DFT results

When HBr adsorbate on a GaN(101̄0) slab whose top Ga each carry one F and whose top N each carry one H (molecular adsorption, coverage 1.01 nm⁻²) is calculated with r²SCAN+rVV10, the shortest hydrogen bond (N-H···Br, from the surface's H to the acceptor) is 2.71 Å and the largest change in Br-H bond length on adsorption is 0.012 Å. When EtOH adsorbed on β-Si3N4(10-10) with 4.5 NH2 and 4.5 NH per nm² (molecular adsorption, coverage 0.76 nm⁻²) is calculated with r²SCAN+rVV10, the shortest hydrogen bond (O-H···N, from the adsorbate's H to the acceptor) is 1.84 Å and the largest change in O-H bond length on adsorption is 0.027 Å.